DFT results

| Compound | Space group | Theory | Density of states within about 0.4 eV of the Fermi level [states/eV per atom] |
|---|---|---|---|
| V3Sn | P4/mmm | OFR2 | 0.921 |